{"compound": "BaMg2BiSb", "space_group": "Pnma", "method": "DFT (r2SCAN)", "volumetric mass density [g/cm3]": 5.27, "E_hull (compound itself excluded from the hull) [meV per atom]": 37, "atomization energy per atom [eV atom⁻¹]": 2.90}
{"compound": "cubic TeO2", "space_group": "No. 225", "measured": "TeO2 (P41212): density 5.9 g/cm³, cohesive energy 3.57 eV per atom (heats of formation)", "method": "DFT (r2SCAN)", "volumetric mass density [g/cm3]": 6.98, "E_hull (compound itself excluded from the hull) [meV per atom]": 440, "atomization energy per atom [eV atom⁻¹]": 3.27}
{"compound": "tetragonal BeAl2SiO6", "space_group": "No. 137", "method": "DFT (r2SCAN)", "volumetric mass density [g/cm3]": 3.66, "E_hull (compound itself excluded from the hull) [meV per atom]": 21, "atomization energy per atom [eV atom⁻¹]": 6.42}
{"compound": "K3Bi3Ti4V2O18", "space_group": "Pm", "method": "DFT (r2SCAN)", "volumetric mass density [g/cm3]": 5.59, "E_hull (compound itself excluded from the hull) [meV per atom]": 39, "atomization energy per atom [eV atom⁻¹]": 5.50}
{"compound": "tetragonal ReGa2Ge", "space_group": "No. 136", "method": "DFT (r2SCAN)", "volumetric mass density [g/cm3]": 9.02, "E_hull (compound itself excluded from the hull) [meV per atom]": 24, "atomization energy per atom [eV atom⁻¹]": 4.36}
{"compound": "rhombohedral ordered Hg0.5Zn0.5S", "space_group": "No. 160", "method": "r2SCAN+rVV10", "volumetric mass density [g/cm3]": 6.15, "E_hull (compound itself excluded from the hull) [meV per atom]": 57, "atomization energy per atom [eV atom⁻¹]": 2.70}
{"compound": "KNaCu6S4", "space_group": "R-3m", "method": "r2SCAN+rVV10", "volumetric mass density [g/cm3]": 3.67, "E_hull (compound itself excluded from the hull) [meV per atom]": 58, "atomization energy per atom [eV atom⁻¹]": 3.77}
{"compound": "Tl4PbBi3", "space_group": "P3m1", "method": "DFT (r2SCAN)", "volumetric mass density [g/cm3]": 10.45, "E_hull (compound itself excluded from the hull) [meV per atom]": 13, "atomization energy per atom [eV atom⁻¹]": 2.26, "DOS(E_F) [per eV per atom]": 0.41}